Calculated properties

- triclinic ordered Nd₂YMgO₅Br₀.₂₅Cl₀.₇₅ [P1, no. 1]: r²SCAN+rVV10 volume 14.8 Å³ per atom
- tetragonal CuAu₂TaS₄ [P4̄2m, no. 111]: r2SCAN calculated density 6.59 g/cm³, E_hull (compound itself excluded from the hull) 104 meV/atom, E_coh 4.33 eV/atom
- monoclinic ordered In₀.₃Al₀.₇Sb [Cm, no. 8]: r²SCAN+rVV10 bulk modulus B 54 GPa
- monoclinic Bi₂MgS₄ [C2/m, no. 12], (312̄)-oriented surface: r2SCAN surface energy γ 0.41 J/m2
- Lu2O2Se [P63/mmc]: r²SCAN+rVV10 calculated density 9.55 g/cm³, E_hull (compound itself excluded from the hull) -86 meV/atom, E_coh 6.92 eV/atom
- monoclinic NiIn₄Nb₅O₂₀ [P2/c, no. 13]: HSE06 calculated energy gap 1.89 eV
- tetragonal Hf₃H₂S₂ [I4₁/acd, no. 142]: r2SCAN modulus of rigidity 48 GPa, tensile modulus 128 GPa
- GaAl2Sb3 [Pmn21], (010) surface: r²SCAN+rVV10 surface energy γ 0.67 J/m2
- orthorhombic Mg₂ZnTe₃ [Imm2, no. 44]: HSE06 calculated smallest direct gap 2.86 eV
- tetragonal In₂SnBi [P4mm, no. 99], (100)-oriented surface: r²SCAN+rVV10 E_vac − EF 4.05 eV
- monoclinic PrCuS₂ [P2₁/c, no. 14], neutral vacant sulfur site (Va_{S}): r2SCAN (remark: 4f moments left out) vacancy-induced change in total magnetic moment 0.00 μB
- Ba4Sr4Y4Al3SiO17N2F [Cm]: r2SCAN bulk modulus B 113 GPa